Simulation summary

- HfZr$_3$CN$_3$ (space group Amm2), $\mathrm{Ti_{Hf}}$, sublattice concentration 1/4: PBEsol unit-cell parameter a 3.220 angstrom, lattice parameter b 6.443 angstrom, c lattice constant 9.118 angstrom, mean dopant–neighbour distance over the 6 closest atoms 2.235 angstrom, ΔV$_{atom}$/V$_{atom}$ -0.940 %